DFT results

Q: What does PBE0-D3(BJ)/SMD//B3LYP-D4 give for the aqueous cleavage of the Si-Si bond of SiH2-SiH2 in the ring SiH2(SiH2)5 (a cluster model of amorphous silicon) by water (3 further explicit waters, in pure water, associative path) (remark: this method missed its lab check)?
A: The Gibbs free energy of association of the separated reactants into the reactant complex at 25 °C is 20.8 kJ/mol, the G(first intermediate, adduct) − G(separated reactants) at 25 °C is 108.6 kJ/mol, the ΔG_TS2 (Si-Si breaking, T = 25 °C, relative to the free reactants) is 122.4 kJ/mol, the ΔG(IM2) relative to isolated reactants (bond cleaved, new group on central atom, T = 25 °C) is 106.5 kJ/mol and the ΔG of the product complex vs. separated reactants (25 °C) is -20.5 kJ/mol.

Q: What does r²SCAN+rVV10 give for Ga-doped wurtzite Al0.67Sc0.33N with Ga on 16.7% of cation sites (Al24Sc16Ga8N48 SQS (one configuration), (0001) film strained biaxially by +1%, homogeneous +P to -P or reverse switching through the layered hexagonal structure) (remark: this method missed its lab check; real films switch at far lower fields)?
A: The intrinsic coercive field from the maximum slope of the switching path, forward is 20.0 MV/cm and the intrinsic E_c from the steepest slope of the path (backward) is 20.0 MV/cm.

Task: estimate the optB88-vdW//rev-vdW-DF2 result for the surface reaction MoOI_ads → MoI_ads + O_ads on single-crystal Mo(110) (remark: this method puts whole depositions too far uphill).
Answer: reaction energy with each species adsorbed separately -0.13 eV

Task: estimate the r²SCAN-D4/SMD//B3LYP-D4 result for the breaking of the In-O bond in a cluster model of In2O3, In(OH)F(H2O)-OIn(OH)2(H2O), on reaction with H3PO4 in the aqueous phase (with 3 more explicit water molecules and 1 mol dm⁻³ etchant, entering group attaches to the metal first, not the most favourable route found) (remark: this method missed its lab check; the metal has fewer neighbors than in many solids, so may react far more easily than its film; the metal may hold too few waters; ωB97M-V's barriers on metals are below measured ones; forms with a further bridge, which can be much lower, were left out).
Answer: ΔG‡ at 25 °C (maximum rise in G from the reactants or any prior minimum) 55.2 kJ/mol

Q: What does DFT-r2SCAN give for an In atom (bonded to 5 O; to 6 O without the defect; 2.12 Å from the defect) at an O vacancy (charge 0; the missing O was bonded to 1 In, 1 Ga and 2 Zn; nearest metals Zn at 1.6 Å, Zn at 1.7 Å, In at 2.1 Å, Ga at 2.9 Å and Ga at 3.7 Å) in a-In–Ga–Zn–O with cation ratio In:Ga:Zn = 1:1:2 (remark: not checked against measurements; a learned potential made the glass; includes a lasting rearrangement of the glass; with the core hole its sign may differ)?
A: The In 1s binding energy shift without final-state effects, relative to the In average in the defect-free film is 0.18 eV and the initial-state In 1s core-level binding energy shift relative to the same atom in the defect-free structure is 0.41 eV.

Q: What does DFT-r2SCAN give for a Zn atom (bonded to 4 O; 2.49 Å from the defect) at interstitial H (charge -1; as a hydroxyl; nearest metals Zn at 2.4 Å, Zn at 2.5 Å, In at 2.5 Å, In at 2.6 Å and In at 2.7 Å) in amorphous InZnO_x (In/Zn = 1/1) (remark: such values missed their lab check; a learned potential made the glass; it may ionize in a larger cell; metals trap two of the electrons, and in HSE06 such forms are almost never as stable as charge +1; includes a lasting rearrangement of the glass)?
A: The electric quadrupole interaction constant C_Q(⁶⁷Zn) is 51.0 MHz and the EFG asymmetry parameter η is 0.28.

Task: estimate the PBEsol ΔSCF on r²SCAN+rVV10 geometries result for a Hf atom (in Br2Hf; bonded to 2 Br, and to 3 O of the surface) of the adsorbed product of the step O-H* + O-HfBr3* → (O)2HfBr2* + HBr (earlier: HfBr4 binds at O-H and loses Br as HBr) on hydroxylated monoclinic HfO2(-111), with 2.3 terminal OH and 2.3 bridging OH per nm² (coverage 0.76 per nm²) (remark: not checked against measurements; the product may have lower forms; less sure for a transition metal in a compound).
Answer: hafnium 4f7/2 core-electron binding energy shift (ΔCEBE) from Hf bonded to 4 Br in gaseous HfBr4 -2.60 eV

Task: estimate the DFT-HSE06 result for the Sc_Si defect in c-elemental silicon (most favourable atomic arrangement for each defect charge).
Answer: elastic dipole P at charge -1, Fermi level at the valence band maximum, with P_ij = P δ_ij (positive for expansion of the host) 9.4 eV

Q: What does ωB97M-V//r²SCAN+rVV10 give for dichlorodimethylsilane adsorbed on amorphous Si3N4 with 4.3 NH2 and 4.3 NH per nm² (1.16 nm² cell) (remark: not checked against measurements; one patch of a glass that a learned potential made; the slab has a lower form)?
A: The E_ads of the molecule (negative = bound) is -0.69 eV.

Q: What does CCSD(T)//ωB97X-D3(BJ) give for the gas-phase dissociative electron attachment e⁻ + AlH2Ph → AlHPh⁻ + H (remark: not checked against measurements)?
A: The thermochemical reaction threshold ΔE(0 K) is 2.35 eV.

Task: estimate the LC-ωPBE-D3(BJ)/SMD//B3LYP-D4 result for Si-Si oxidation in the Si(SiH3)2(OH)-SiH3 silicon cluster model by H2O2(aq) (1 further explicit water, etchant at 1 mol/L, multistep oxidation) (remark: this method missed its lab check; the change with temperature is unreliable).
Answer: per-bond log10 TST rate (rate in s⁻¹) for 1 M etchant at T = 80 °C -9.8

Q: What does transition-state theory on rev-vdW-DF2//r²SCAN+rVV10 give for the reaction O-H* + SiH2I2 → O-SiH2I* + HI (first ligand exchange) on a-SiO2 with 4.1 OH/nm² (A = 1.45 nm² per surface cell) (remark: r2SCAN+rVV10 missed its lab check on barriers; one patch of a glass that a learned potential made)?
A: The log10 of the reaction rate per free site in s⁻¹ from the gas at 1 Torr and 100 °C is -4.4, the log10 of the reaction rate per free site in s⁻¹ from the gas at 1 Torr and 200 °C is -3.5, the log10 of the reaction rate per free site in s⁻¹ from the gas at 1 Torr and 300 °C is -3.0, the log10 of the reaction rate per free site in s⁻¹ from the gas at 1 Torr and 400 °C is -2.6, the log10 of the rate constant in s⁻¹ from the adsorbed state at 100 °C is -0.6 and the log10 of the rate constant in s⁻¹ from the adsorbed state at 200 °C is 2.0.

Task: estimate the r²SCAN+rVV10//rev-vdW-DF2 result for Mo(N(CH3)2)4 adsorbed on Si-terminated tetragonal MoSi2(112) precovered with 6.1 Cl per nm² (in-plane cell area 1.65 nm²) (remark: the same calculation in rev-vdW-DF2 missed its lab check on clean surfaces; the surface itself rearranges; includes a transfer of charge that depends on the cell, and is probably overstated; the search may have missed a lower arrangement of the layer; may include a further rebuilding of the surface).
Answer: surface binding energy of the adsorbate, E_b (negative if bound) -2.10 eV

Q: What does ωB97M-V/SMD//B3LYP-D4 with no outer waters give for aqueous [La(C5H7O2)(H2O)7]²⁺ (tricapped trigonal prismatic, singlet, ligand bound by 2 carbonyl O; ligand, in any protonation state: acetylacetonate)?
A: The highest occupied orbital eigenvalue ε_H is -8.742 eV, the ε_LUMO (orbital may be diffuse) is 0.285 eV, the gas-to-solution transfer energy (continuum solvent model) is -842.2 kJ/mol and the dipole moment about the center of mass is 11.24 D.

Task: estimate the r²SCAN+rVV10//rev-vdW-DF2 result for scission of surface-bound CC(O)CHCO into surface-bound OCCHCO and a carbon adatom on Ru(10-11) (remark: not checked against measurements).
Answer: reaction energy with each species adsorbed separately -0.93 eV

Q: What does LAK with a full core hole on r²SCAN geometries give for an O atom (neighbours Zn at 1.92 Å (which has 4 O), Zn at 1.94 Å (4 O), Zn at 1.96 Å (4 O), In at 2.17 Å (6 O); 2.98 Å from the defect) at an O vacancy (charge 0; the missing O was bonded to 2 In and 2 Zn; nearest metals In at 1.7 Å, Zn at 2.1 Å, In at 2.2 Å, Zn at 2.6 Å and Ga at 3.2 Å) in a-In–Ga–Zn–O with cation ratio In:Ga:Zn = 3:1:1 (broadened by 1 eV, energy scale aligned to the experimental peak of ZnO) (remark: such values missed their lab check; a learned potential made the glass)?
A: The oxygen K-edge photoabsorption onset (defined by σ reaching 0.25 Mb) is 532.22 eV, the centroid energy of the O K-edge absorption spectrum between 528 and 548 eV is 538.62 eV, the location of the 1st of 2 maxima in the O K-edge absorption cross-section is 535.3 eV and the energy of the 2nd of 2 peaks in the O K-edge XANES is 543.8 eV.

Task: estimate the DFT-HSE06 result for tetragonal (P42/nmc) ZrO2 with Ta on 3.12% of the cation sites and N on 1.56% of the anion sites (stress-free, one quasi-random Zr31TaO63N cell) (remark: not checked against measurements).
Answer: orientationally averaged ε_∞ 4.80

Task: estimate the DFT (LDA) result for wurtzite ZnO with Mg on 33.3% of the cation sites ((0001) film at -2% biaxial strain, one quasi-random Zn32Mg16O48 cell, single domain) (remark: not checked against measurements).
Answer: e33 1.16 C m⁻², e31 -0.76 C m⁻², e15 -0.60 C m⁻² and effective thin-film piezoelectric coefficient e31,f -1.32 C m⁻²

Task: estimate the RPBE on rescaled rev-vdW-DF2 geometries result for S in place of one Ir atom 0.3 Å below the Al/Ir-terminated IrAl(110) surface (S relaxes off the site) (remark: the same calculation in rev-vdW-DF2 missed its lab check on pure metals; metastable, as the impurity lies lower away from the site).
Answer: substitution energy of S for Ir (S referenced to gas-phase H2S minus H2, Ir to solid Ir) 0.44 eV and energy of the impurity at this site relative to the same kind of site 4.4 Å deep (negative means more stable here) -3.68 eV

Q: What does PBEsol (partly with r²SCAN force constants) + T-matrix give for the Li_Ge defect in diamond-cubic germanium (No. 227) (charge state -1, 2 unpaired electrons) (remark: not checked against measurements; leaves out scattering by the defect's spin or reorientation; rough, as its electronic state depends on the k-points; the host's gap nearly or wholly closes in this functional; rough, as an atom is too loosely held to be harmonic)?
A: The resonance frequency for phonon scattering is 1.2 THz.

Q: What does LAK on r²SCAN geometries give for the P63mc phase of ZnO incorporating 1.2×10²¹ H atoms per cm³ in place of 2.78% of its O atoms (periodic doping, neutral charge state, lattice vectors held at pristine r2SCAN values, 3m symmetry at the dopant, SOC off) (remark: the same calculation in HSE06 missed its lab check; another form is close in energy, and other methods may prefer it)?
A: The rigid-band blue shift of the absorption edge of the undoped host at the same electron density is 1.319 eV, the electron effective mass from the plasma frequency (undoped host, rigid bands, same n) is 0.469 m0 and the unscreened plasmon energy of the undoped host at matched electron density in the rigid-band approximation (RBA) is 1.86 eV.

Q: What does ωB97M-V/SMD//B3LYP-D4 give for the first transition state in the aqueous cleavage of the Si-O bond of SiH(OH)2-OSiH3 (a cluster model of hydrogen silsesquioxane) by OH⁻ (3 further explicit waters, etchant at 1 mol/L, associative path; at this point: Si-O forms)?
A: The Si-O Wiberg bond order (bond to the leaving group) is 0.64, the intrinsic atomic orbital (IAO) charge on the Si center is 1.64 e, the partial charge on the leaving oxygen from intrinsic atomic orbital analysis is -1.04 e and the Si-O WBO (bond being formed) is 0.19.

Q: What does LC-ωPBE-D3(BJ)/SMD//B3LYP-D4 give for Ge-Si bond rupture by the OH⁻ anion in aqueous media for the native-oxide-capped SiGe cluster model Ge(OSiH3)(SiH3)2-SiH3 (microsolvated by 3 extra waters, 1 mol/L etchant, associative route) (remark: this method missed its lab check; no saddle was found, so a constrained structure stands in for it)?
A: The G_rel(TS2) at 25 °C (Ge–Si bond rupture, isolated reactants = 0) is 115.8 kJ/mol.

Task: estimate the r²SCAN+rVV10 result for an unsupported (111) nanosheet comprising 5 cationic layers of m-Hf0.5Zr0.5O2 (P21/c) (layered Hf/Zr ordering, 5 adsorbed H2O per face, 49 Å² surface cell) (remark: not checked against measurements; some molecules are loosely bound and turn easily; sensitive to the arrangement of H).
Answer: out-of-plane distance between metal-ion layers 1 and 2, numbered from the termination with the higher vacuum level 2.828 angstrom, out-of-plane distance between metal-ion layers 2 and 3, numbered from the termination with the higher vacuum level 2.831 angstrom, out-of-plane distance between metal-ion layers 3 and 4, numbered from the termination with the higher vacuum level 2.830 angstrom and out-of-plane distance between metal-ion layers 4 and 5, numbered from the termination with the higher vacuum level 2.829 angstrom

Q: What does DFT-r2SCAN give for tantalum(III) nitride (No. 187) (isostructural with WC, tensile axis [2-1-10], superposed isotropic pressure held at 4 GPa, remaining stresses relaxed, stress and strain with respect to the hydrostatically compressed crystal)?
A: The strain enthalpy at 15% tensile strain is 339.1 meV per atom, the strain enthalpy at 17.5% tensile strain is 436.4 meV per atom, the strain enthalpy at 20% tensile strain is 538.5 meV per atom, the strain enthalpy at 22.5% tensile strain is 642.9 meV per atom, the strain enthalpy at 25% tensile strain is 747.1 meV per atom and the strain enthalpy at 27.5% tensile strain is 848.2 meV per atom.

Task: estimate the DFT-r2SCAN result for an O atom (bonded to 3 In and 1 Zn; 3.01 Å from the defect) at an O vacancy holding two H (charge +2; as one H on metal and a hydroxyl; the missing O was bonded to 2 In and 1 Ga; nearest metals In at 2.1 Å, In at 2.4 Å, Ga at 2.4 Å, Ga at 3.2 Å and Zn at 3.5 Å) in a-In–Ga–Zn–O with cation ratio In:Ga:Zn = 3:1:2 (remark: not checked against measurements; a learned potential made the glass; without the cell's charged background, about 0.2 eV higher per unit of positive charge; with the core hole its sign may differ).
Answer: O 1s binding energy shift without final-state effects, relative to the O average in the defect-free film 0.38 eV and initial-state O 1s core-level binding energy shift relative to the same atom in the defect-free structure 0.10 eV

Q: What does HSE06 on r²SCAN geometries give for an O atom (bonded to 1 In and 2 Ga; 2.37 Å from the defect) at an O vacancy (charge 0; the missing O was bonded to 3 In and 1 Ga; nearest metals Ga at 1.4 Å, In at 1.9 Å, In at 2.2 Å, In at 2.6 Å and Ga at 3.4 Å) in amorphous form of InGaZnO4 (remark: such values missed their lab check; a learned potential made the glass)?
A: The ¹⁷O quadrupolar coupling constant C_Q is 6.43 MHz.

Task: estimate the CCSD(T)//ωB97X-D3(BJ) result for gaseous Te(SiMe3)2 (name: bis(trimethylsilyl)tellurium) (remark: not checked against measurements).
Answer: ionization energy without geometry relaxation 7.77 eV and AIE 7.43 eV

Task: estimate the r²SCAN+rVV10//PBE0-D3(BJ) result for the gas-phase reaction CH3CH(CH3)CHC(CH3)CH3 → CH3C(CH3)CC(CH3)CH3 + H2 (remark: not checked against measurements).
Answer: Δ_rH(298 K) 152.6 kJ/mol

Task: estimate the r²SCAN molecular dynamics result for one impact of a neutral 6.8 eV Xe atom on bare Pt(111) (incident at 30° from the normal, on a line that passes 1.91 Å from Pt at the top and 0.58 Å from Pt at the top, slab at 0 K, depths below the host's highest atom, negative above it) (remark: one trajectory, not a mean).
Answer: projectile kinetic energy E_k at time 161.7 fs 2.14 eV, projectile kinetic energy E_k at time 197.7 fs 2.36 eV, projectile kinetic energy E_k at time 233.7 fs 2.35 eV, projectile kinetic energy E_k at time 269.7 fs 2.31 eV and projectile kinetic energy E_k at time 305.7 fs 2.27 eV

Task: estimate the r²SCAN-D4//PBE0-D3(BJ) result for the gas-phase reaction VCl3(NHMe) → VCl3 + NHMe (remark: not checked against measurements).
Answer: bond-breaking enthalpy at 298 K 295.3 kJ/mol

Q: What does transition-state theory on ωB97M-V//r²SCAN+rVV10 give for the reaction O-[C3H9Si]* + Zr(NMe2)4 → O-Zr(NMe2)3* + [C3H9Si]NMe2 (Zr(NMe2)4 = tetrakis(dimethylamido)zirconium) at a full inhibitor layer of (dimethylamino)trimethylsilane (bound by SiMe3(NMe2) + H* → SiC3H9* + C2H7N; 3.0 per nm²) on hydroxylated m-ZrO2(-111) slab carrying 4.5 bridging OH per nm² (at a gas pressure of 10 Pa, in a 1.33 nm² simulation cell) (remark: not checked against measurements; a higher saddle may lie on the way; from a constrained structure, not a true saddle; with estimated vibrations)?
A: The log10 of the site-normalized net reaction rate in s⁻¹ at 150 °C, with competing channels neglected is -41.3, the log10 of the site-normalized net reaction rate in s⁻¹ at 250 °C, with competing channels neglected is -35.0 and the log10 of the site-normalized net reaction rate in s⁻¹ at 350 °C, with competing channels neglected is -30.7.